DFT results

When rock-salt TiC (Fm-3m) is calculated with DFT (PBE), the formation energy from the elements is -0.89 eV per atom. Experimentally, it has a formation enthalpy of -44.1 kcal/mol (298 K). We ran MACE-MPA-0 (machine-learned potential) on MnP-type ZrTe and found that its formation energy from the elements is -0.90 eV per atom.